Simulation summary

Formula; System; Functional; Remark; Shortest Mg–Sb separation, defect charge 0 [Å]
aluminum antimonide; Mg interstitial (Mg_i); DFT-HSE06; the guest may have taken a host atom's site; 2.64